Within ωB97X-D3(BJ), the gas-phase reaction H2O + Si(OCH3)(OSiH3)3 → CH3OH + Si(OH)(OSiH3)3 (second reactant: a molecular model of a methoxy group; surface modeled: silica) is found to have a reaction entropy change ΔS at 298 K and a pressure of 1 bar of 16.0 J/(mol K) and a zero-point vibrational energy contribution to the heat of reaction of 3.8 kJ/mol. Within ωB97X-D3(BJ), the gas-phase reaction Hf(CH3O)(MeCp)2(CH3) + cyclo[OSiH2OSiH2] → Hf(OSiH2OSiH2CH3)(CH3O)(MeCp)2 (second reactant: a molecular model of a siloxane ring of two Si; surface modeled: silica) is found to have a reaction entropy change ΔS at 298 K and a pressure of 1 bar of -166.1 J/(mol K) and a zero-point vibrational energy contribution to the heat of reaction of 6.1 kJ/mol. the bimolecular gas-phase exchange Co(CH2CHCH2)(CO)3 + SiH2Cl2 → CoCl(CO)3 + SiH2ClCH2CHCH2 was studied in ωB97X-D3(BJ), where its reaction entropy change ΔS at 298 K and a pressure of 1 bar equals 59.9 J/(mol K) and its zero-point vibrational energy contribution to the heat of reaction equals -10.7 kJ/mol. Within ωB97X-D3(BJ), the gas-phase silylation AlH(CH3)2 + Si2H6 → Al(SiH3)(CH3)2 + SiH4 is found to have a reaction entropy change ΔS at 298 K and a pressure of 1 bar of -0.7 J/(mol K) and a zero-point vibrational energy contribution to the heat of reaction of 0.4 kJ/mol. Within ωB97X-D3(BJ), the gas-phase reaction Al(CH3CH(CH3)O)(CH3)2 + SiCl(OSiH3)3 → Al(CH3)2Cl + Si(OSiH3)3(OCH(CH3)2) (second reactant: a molecular model of a chloride; surface modeled: silica) is found to have a reaction entropy change ΔS at 298 K and a pressure of 1 bar of -29.7 J/(mol K) and a zero-point vibrational energy contribution to the heat of reaction of 2.0 kJ/mol. the oxidative addition (OA) of gaseous HCl to gaseous Ir(acac)(CO)2 giving gaseous IrH(acac)Cl(CO)2 (acac: acetylacetonate) was studied in ωB97X-D3(BJ), where its reaction entropy change ΔS at 298 K and a pressure of 1 bar equals -139.6 J/(mol K) and its zero-point vibrational energy contribution to the heat of reaction equals 10.2 kJ/mol. the bimolecular gas-phase exchange IrCl3 + BH3 → IrHCl2 + BH2Cl was studied in ωB97X-D3(BJ), where its reaction entropy change ΔS at 298 K and a pressure of 1 bar equals 13.2 J/(mol K) and its zero-point vibrational energy contribution to the heat of reaction equals 1.6 kJ/mol. Within ωB97X-D3(BJ), the gas-phase protolysis SiH2Cl2 + (CH3)3CNH2 → SiHCl2NHC(CH3)3 + H2 is found to have a reaction entropy change ΔS at 298 K and a pressure of 1 bar of -50.9 J/(mol K) and a zero-point vibrational energy contribution to the heat of reaction of -19.2 kJ/mol. the gas-phase oxidative addition Ru(dmbd)(CO)2 + Si2H6 → Ru(SiH3)2(dmbd)(CO)2 (dmbd: 2,3-dimethylbutadiene) was studied in ωB97X-D3(BJ) (remark: the bond is only partly broken in the product), where its reaction entropy change ΔS at 298 K and a pressure of 1 bar equals -197.2 J/(mol K) and its zero-point vibrational energy contribution to the heat of reaction equals 15.4 kJ/mol. Within ωB97X-D3(BJ), the gas-phase reaction HF + Si(NH2)(OSiH3)3 → NH3 + SiF(OSiH3)3 (second reactant: a molecular model of an amino group on oxide; surface modeled: silicon oxynitride) is found to have a reaction entropy change ΔS at 298 K and a pressure of 1 bar of -6.2 J/(mol K) and a zero-point vibrational energy contribution to the heat of reaction of 5.2 kJ/mol. Within ωB97X-D3(BJ), the gas-phase reaction HfCpCl3 + SiH3NHSiH3 → Hf(N(SiH3)2)Cl3 + CpH (second reactant: a molecular model of an imide bridge; surface modeled: silicon nitride) is found to have a reaction entropy change ΔS at 298 K and a pressure of 1 bar of -11.2 J/(mol K) and a zero-point vibrational energy contribution to the heat of reaction of -2.9 kJ/mol. the gas-phase abstraction Ni(tmeda)Cl2 + CH3 → Ni(CH3N(CH3)CH2CHN(CH3)CH3)Cl2 + CH4 (tmeda: tetramethylethylenediamine) was studied in ωB97X-D3(BJ) (remark: spin-contaminated), where its reaction entropy change ΔS at 298 K and a pressure of 1 bar equals 9.0 J/(mol K) and its zero-point vibrational energy contribution to the heat of reaction equals 3.3 kJ/mol.